Calculated properties

A surface Cu atom (bonded to 7 Cu, and to Cl of the adsorbate; 0.1 Å above the adsorbate-free surface's top heavy atom; one of 4 alike) beside the adsorbed product of the step MoCl5 → MoCl4* + Cl* on pristine Cu(110) (adsorbate coverage of 0.93 per nm²) was studied in PBEsol ΔSCF on r²SCAN+rVV10 geometries (remark: its lab check passed, but had no case like this; the product may have lower forms), where its binding energy of the Cu 2p3/2 photoemission line (zero at the Fermi level, calibrated using one measured line) equals 932.43 eV and its Cu 2p3/2 CLS relative to the substrate component equals -0.38 eV.